Calculated properties

r2SCAN predicts that AgCuF6 (silver copper fluoride) in R-3 has a density of 4.75 g cm⁻³, an E_hull (compound itself excluded from the hull) of 1 meV per atom and a crystal binding energy relative to isolated atoms of 2.92 eV/atom. r2SCAN gives the Fe-Rh compound FeRh3 in I4/mmm an average volume per atom of 13.5 Å³/atom. r2SCAN gives Ir2B3 (iridium boride) in C2/m a density of 13.74 g cm⁻³, an E_hull (compound itself excluded from the hull) of 98 meV per atom, a crystal binding energy relative to isolated atoms of 6.67 eV/atom and a total density of states (TDOS) at EF of 0.30 per eV per atom. In the lab, LaTaON2 (phase not stated) shows an optical gap of 2.0 eV (powder, diffuse reflectance onset). DD-r²SCANH with spin-orbit coupling predicts that LaTaON2 in I212121 has a computed energy gap of 1.78 eV.